monoclinic SrCaSn(PO<sub>4</sub>)<sub>2</sub> in P2<sub>1</sub>/m was studied in r²SCAN, where its electron effective mass m* equals 1.90 m_e. monoclinic Pb<sub>4</sub>Te<sub>3</sub>I<sub>2</sub> in C2/m was studied in r²SCAN+rVV10, where its electron effective mass m* equals 0.30 m_e. Within r²SCAN, tetragonal barium aluminum fluoride (Ba<sub>5</sub>Al<sub>3</sub>F<sub>19</sub>) in I4/m is found to have an electron effective mass m* of 0.67 m_e. Sm3TbO6 in R-3 was studied in r²SCAN, where its electron effective mass m* equals 0.48 m_e. Within r²SCAN, tetragonal lithium calcium lead fluoride (Li<sub>2</sub>CaPbF<sub>8</sub>) in I-4 is found to have an electron effective mass m* of 1.30 m_e. orthorhombic nickel thioindate in Imma was studied in r²SCAN, where its electron effective mass m* equals 0.35 m_e. HoYCu2O4 in P-3m1 was studied in r²SCAN, where its electron effective mass m* equals 0.81 m_e. triclinic lead gold oxide (PbAuO<sub>2</sub>) in P-1 was studied in r²SCAN, where its electron effective mass m* equals 0.45 m_e. Within r²SCAN+rVV10, rhombohedral B<sub>3</sub>N<sub>3</sub>H<sub>3</sub>F<sub>3</sub> in R-3c is found to have an electron effective mass m* of 0.58 m_e. K3Na3HgF8 in R-3m was studied in r²SCAN, where its electron effective mass m* equals 0.91 m_e. Tm2CuB4O10 in P21/c, No. 14 was studied in r²SCAN, where its electron effective mass m* equals 16.00 m_e. Within r²SCAN+rVV10, monoclinic bismuth palladium fluoride (Bi<sub>2</sub>PdF<sub>8</sub>) in C2/m is found to have an electron effective mass m* of 7.60 m_e. Within r²SCAN+rVV10, BiHgI in C2/m is found to have an electron effective mass m* of 0.12 m_e. Cs3K(SeO3)2 in P-3m1 was studied in r²SCAN, where its electron effective mass m* equals 2.60 m_e. rhombohedral Cs<sub>2</sub>Mn(CO<sub>3</sub>)<sub>2</sub> in R-3m was studied in r²SCAN+U, where its electron effective mass m* equals 1.30 m_e. Within r²SCAN+rVV10, monoclinic C<sub>19</sub>H<sub>13</sub>BF<sub>2</sub>N<sub>2</sub>O<sub>2</sub> in Cc is found to have an electron effective mass m* of 5.00 m_e. Within r²SCAN+rVV10, I-Cu2WS4 in I-42m is found to have an electron effective mass m* of 1.40 m_e. Within r²SCAN, hexagonal lanthanum indium oxide in P6<sub>3</sub>cm is found to have an electron effective mass m* of 0.44 m_e. Within r²SCAN+rVV10, Cs2ThI4Br2 in C2/m is found to have an electron effective mass m* of 5.80 m_e. CrTaO4 in Cmmm was studied in r²SCAN+U, where its electron effective mass m* equals 0.78 m_e. orthorhombic gold(II) fluoride in Immm was studied in r²SCAN+rVV10, where its electron effective mass m* equals 1.70 m_e. Within r²SCAN, orthorhombic FeTeS in Pmn2<sub>1</sub> is found to have an electron effective mass m* of 0.80 m_e. Within r²SCAN+rVV10, orthorhombic potassium silver vanadium sulfide (K<sub>2</sub>AgVS<sub>4</sub>) in Fddd is found to have an electron effective mass m* of 4.90 m_e. monoclinic sodium europium tantalum phosphide (Na<sub>5</sub>EuTaP<sub>4</sub>) in Cc was studied in r²SCAN, where its electron effective mass m* equals 0.84 m_e.